reaction Rh(C2H4)2(Cp)* + O* → Rh(cyclo[CCHCHCHCH])(C2H4)2* + OH* on Rh(111) precovered with 10.2 O per nm², 1.57 nm² cell | harmonic transition-state theory on r2SCAN+rVV10//rev-vdW-DF2 (remark: the same calculation in rev-vdW-DF2 missed its lab check on clean surfaces' barriers; includes a transfer of charge that depends on the cell, and is probably overstated; the slab's lower magnetic state isn't used; may be too fast, as any rise to the separated fragments isn't counted) | log10 of the forward rate coefficient in s⁻¹ per surface site at 200 °C, for unit coverages of the reactants: 2.3 | log10 of the forward rate coefficient in s⁻¹ per surface site at 300 °C, for unit coverages of the reactants: 4.1 | log10 of the forward rate coefficient in s⁻¹ per surface site at 400 °C, for unit coverages of the reactants: 5.4
amorphous Ga-Zn oxide (Ga:Zn = 1:5), Ga atom (with a share of the trapped electrons; neighbours O at 1.82, 1.88 and 1.89 Å; nearest metal Ga at 2.59 Å; 1.58 Å from the defect) at an O vacancy (charge 0; the missing O was bonded to 2 Ga and 1 Zn; nearest metals Ga at 1.4 Å, Ga at 1.6 Å, Zn at 1.7 Å, Zn at 3.3 Å and Zn at 3.4 Å) | HSE06 ΔSCF on r2SCAN geometries (remark: not checked against measurements; a learned potential made the glass) | ΔE_B(Ga 2p) with respect to the pristine-film Ga average: 0.07 eV
cubic Sc2O3, Mo_Sc, on the 8a site with 6 O neighbours at a mean 2.12 Å | DFT-r2SCAN (remark: the spin is unsure) | local magnetic moment on the Mo atom in charge state +1, within its PAW sphere: 1.67 μB | local magnetic moment on the Mo atom in charge state 0, within its PAW sphere: 2.48 μB | local magnetic moment on the Mo atom in charge state -1, within its PAW sphere: 1.97 μB
amorphous Al2O3 with 7.2 OH per nm², reaction BuCCH → C6H9* + H* (by C-H scission; BuCCH = 1-hexyne), 1.11 nm² cell | optB88-vdW//r2SCAN+rVV10 (remark: r2SCAN+rVV10 missed its lab check on barriers; a lower path may exist; one patch of a glass that a learned potential made; the slab has a lower form) | apparent activation energy relative to the separated reactants: 0.39 eV
nickel silicide (Ni2Si) in Pnma, No. 62, off-center substitutional O at the Ni site, the 4c Ni site whose nearest neighbor is Si at 2.29 Å | DFT-r2SCAN (remark: another form has nearly the same energy) | relaxation volume in a 192-site supercell: 3.4 Å^3 | d_min(defect–Si): 1.68 Å | off-center displacement of the O defect atom: 1.03 Å | Bader charge on the O point-defect atom: -1.61 e
Ge dangling bond (backed by three Ge) with added H near the interface of nitrided GeO2 on Ge(001), 0.9 Å into the Ge from interface 1 | DFT-HSE06 (remark: one site in one model; a lower structure may be missing; not checked against measurements) | reaction energy ΔE for passivation with a reservoir of H2 molecules (Fermi level in the middle of the germanium band gap, negative when exothermic): -0.44 eV
a-InGaZnO_x (In:Ga:Zn = 1:3:6) | DFT-HSE06 (remark: a learned potential made the glass) | atomic contribution of In to the conduction-band edge state: 9 % | atomic contribution of Ga to the conduction-band edge state: 13 % | atomic contribution of Zn to the conduction-band edge state: 31 % | atomic contribution of O to the conduction-band edge state: 48 %
Sr2Pb3 intermetallic in P4/mbm, No. 127, r2SCAN structure | PBEsol + Boltzmann transport with a constant relaxation time (remark: the same calculation in r2SCAN missed its lab check on Hall coefficients for a constant mean free path) | ordinary R_H (B ∥ a, B → 0, 295 K): 0.375 ×10⁻¹⁰ m³/C | ordinary Hall resistivity per unit field ρ_H/B at 295 K for weak B along c (negative for electron-like conduction): 11.1 ×10⁻¹⁰ m³/C | low-field ordinary Hall constant at 295 K, averaged over field directions (positive if hole-like): 3.93 ×10⁻¹⁰ m³/C
unsupported (100) nanosheet comprising 8 cationic layers of orthorhombic Pca21-HfO2, polar axis c, with 2 H2O taken up on each face per 25 Å² cell | r2SCAN+rVV10 (remark: not checked against measurements) | surface excess stress parallel to the cell edge of length 5.01 Å (positive values indicate tension): 0.54 N/m | surface stress τ transverse to the 5.01 Å unit-cell edge (τ > 0 tensile): -1.26 N/m | magnitude of the shear component of the surface stress along the 5.01 Å axis: 1.34 N/m
amorphous SiO2 with 4.1 OH/nm², reaction [CH3O3S]* + Hf(NMe2)4 → NMe2* + [CH3O3S]Hf(NMe2)3 (Hf(NMe2)4 = tetrakis(dimethylamido)hafnium) at a full inhibitor layer of methanesulfonic acid (bound by MeSO3H + OH* → CH3SO3* + H2O; 3.4 per nm²), less one molecule per cell,, 1.45 nm² cell, gas at 10 Pa | transition-state theory on r2SCAN+rVV10 (remark: not checked against measurements; a higher saddle may lie on the way; an unconfirmed saddle; one patch of a glass that a learned potential made; the slab has a lower form; with estimated vibrations) | log10 of the pre-exponential factor for the reaction from the adsorbed state in s⁻¹ at 250 °C: 14.2 | log10 k_fwd (k_fwd in s⁻¹, adsorbed reactant) at 250 °C: 11.8
gaseous (3-dimethylaminopropyl)dimethylindium (InMe2(dmp)), In atom (bonded to 3 C and N), isolated molecule | PBEsol ΔSCF on r2SCAN+rVV10 geometries (remark: its lab check passed, but lacked some of these elements; its calibration, in a metal, may not carry over) | In 3d5/2 binding energy (referenced to the vacuum level, calibrated to one measured line): 449.16 eV
macedonite (PbTiO3), F_i | DFT-HSE06 (remark: a lower state may be missing; the guest may have taken a host atom's site; this method missed its lab check) | maximum stable charge state, q_max: 1 e
Sc-Nb co-doped m-Hf0.5Zr0.5O2 (P21/c), 12.5 cat% Sc and 12.5 cat% Nb, stress-free, one quasi-random Hf12Zr12Sc4Nb4O64 cell | DFT-HSE06 | average low-frequency dielectric constant at constant strain: 19.6 | smallest eigenvalue of the static ε_r tensor at zero strain change: 16.1 | intermediate principal value of the clamped static dielectric tensor: 20.3 | greatest principal value of the static relative permittivity tensor at zero strain change: 22.3
neutral Mg atom interacting with a neutral Os atom in vacuum, lowest electronic state found, positive if the Os end is positive | scalar-relativistic r2SCAN | dipole moment at a separation of 2 Å: 0.06 D | dipole moment at a separation of 2.2 Å: -0.15 D | dipole moment at a separation of 2.4 Å: -0.47 D
hydroxylated β-Ga2O3(010), with 5.8 terminal OH and 5.8 bridging OH per nm², after adsorbing 0.7 HF per nm², 1.37 nm² cell | r2SCAN+rVV10 | valence band edge of the top half of the slab, referenced to the vacuum level: -7.16 eV | lowest unoccupied eigenvalue of the upper half of the slab, aligned to the vacuum level: -3.66 eV
Al-V co-doped m-ZrO2 (P21/c), 9.38 cat% Al and 9.38 cat% V, stress-free, one quasi-random Zr26Al3V3O64 cell | DFT (LDA) (remark: not checked against measurements) | direction-averaged optical permittivity: 5.49